HSE run on LiAgSn2Te3 in R3m finished: calculated Eg^dir = 0.84 eV